Computed values

We ran LAK on a Ba₂TlPCl₂(11-20) slab [No. 187] (8.9 Å slab) and found that its electron affinity (EA) is 2.28 eV. We ran HSE06 on the (010) surface of SrCuBiS3 [P21/m] (7.9 Å film) and found that its electron affinity (EA) is 2.91 eV. When a tin dioxide(001) slab [No. 62] (11.3 Å slab) is calculated with MVS, the electron affinity (EA) is 6.27 eV. In experiments on SnO2 (P42/mnm), the electron affinity is 4.8 eV. When a sheet of In3GaTeSe3 [Pm] (2 layers) is calculated with HSE06+D3(BJ) (remark: doubtful), the electron affinity (EA) is 3.81 eV. When a 2D slab of cadmium bromide [No. 166] (4 monolayers) is calculated with r²SCAN+D3(BJ), the electron affinity (EA) is 3.97 eV. We ran BEEF-vdW on an Ag₂HgSnS₃Te(010) slab [No. 8] (4.1 Å slab) and found that its electron affinity (EA) is 5.09 eV. We ran r²SCAN+D3(BJ) on a 2D slab of HfSeTe [No. 8] (2 monolayers) and found that its electron affinity (EA) is 4.83 eV. We ran PBEsol+D3 on the (11-20) surface plane of calcium magnesium sulfide (CaMg₂S₃) [No. 164] (9.4 Å slab) and found that its electron affinity (EA) is 2.52 eV. We ran MS-B86bl on a (100) film of Y2Ge3N4O3 (about 8 Å thick (on the ordered crystal's own axes), with Sb for the outermost N) and found that its electron affinity (EA) is 3.74 eV. We ran mBEEF on the (11-20) surface of CdZn2STe2 [P3m1] (8.5 Å film) and found that its electron affinity (EA) is 3.79 eV. We ran HSE12 on a CaAlSiH(11-20) slab [No. 156] (8.2 Å slab) and found that its electron affinity (EA) is 3.31 eV. When a Ga₅NAs₄(100) slab [No. 44] (7.7 Å slab) is calculated with HSE06, the electron affinity (EA) is 3.68 eV.